Calculated properties

Within HSE06, ZnIn2SnO6 [Ibca, #73] is found to have a calculated lowest direct bandgap of 2.65 eV and a calculated fundamental gap including spin–orbit effects of 2.65 eV.
Cs2CdSnTe4 [I-4] was studied in HSE06, where its calculated lowest direct bandgap equals 1.80 eV.